Computed values

According to r2SCAN+rVV10, NdCoH6 (neodymium cobalt hydride) (R-3m, No. 166) has an electron DOS mass of 2.22 m0, a DOS effective mass m_d* for holes of 22.86 m0, a closest approach in energy of the next band to the lowest conduction band in the vicinity of the CBM of 2.67 eV, a minimum directional electron effective mass of 0.65 m0, an electron effective mass in the heaviest direction of 0.69 m0 and an energy of the lowest opposite-spin conduction state above the conduction band minimum of 0.00 eV.
According to r2SCAN, without spin-orbit coupling, at 300 K, BaSb2O6 (barium antimonate) (P-31m, No. 162) has an electron DOS mass of 0.45 m0 and a DOS effective mass m_d* for holes of 15.45 m0.
At the r2SCAN+rVV10 level, Ba3Hf2O7 (I4/mmm) shows an electron DOS mass of 1.43 m0, a DOS effective mass m_d* for holes of 7.06 m0, a closest approach in energy of the next band to the lowest conduction band in the vicinity of the CBM of 0.00 eV, a minimum directional electron effective mass of 0.74 m0, an electron effective mass in the heaviest direction of 1.94 m0 and an energy of the lowest opposite-spin conduction state above the conduction band minimum of 0.00 eV.
According to r2SCAN+rVV10, LiNbO3-type zinc metastannate has an electron DOS mass of 0.23 m0, a DOS effective mass m_d* for holes of 7.29 m0, a closest approach in energy of the next band to the lowest conduction band in the vicinity of the CBM of 4.37 eV, a minimum directional electron effective mass of 0.23 m0, an electron effective mass in the heaviest direction of 0.23 m0 and an energy of the lowest opposite-spin conduction state above the conduction band minimum of 0.00 eV.